Calculated properties

Hf5Te4 (I4/m, No. 87), W atom occupying a Hf lattice site (13-fold site), substituted fraction x = 1/15; optB88-vdW; N(E) within ~0.4 eV of EF: 0.521 states/eV per atom
W2SiC (Pmm2, No. 25); HSE; cell volume per atom: 13 Å³/atom